DFT results

monoclinic Y₂ScCu₃O₆ (C2/m, no. 12) / r2SCAN meta-GGA / formation enthalpy -2.6 eV/atom
trigonal Ac₂NOCl (P3m1, no. 156) / r2SCAN meta-GGA / mean atomic volume 23 Å3/atom
gamma-molybdenum monocarbide (P-6m2, no. 187), +2% biaxial strain in (0001), no Poisson relaxation / DFT-LDA (remark: without LO-TO splitting) / maximum zone-center phonon frequency (no LO-TO splitting) 590 1/cm
Al5P4As (I-4), at 2 GPa / r2SCAN meta-GGA / a-axis lattice constant 8.652 angstrom / lattice parameter c 5.472 angstrom / calculated density 2.706 g/cc / avg. NN distance rNN 2.361 angstrom / distance from arsenic to the closest atom in its first coordination shell 2.426 angstrom / distance from arsenic to the furthest atom in its first coordination sphere 2.426 angstrom